Simulation summary

CaLa2Zn in P4/mmm, no. 123, neutral vacant Zn site (Va_{Zn}), 32-atom cell, from the pure elements by r²SCAN+SOC => formation enthalpy 1.3 eV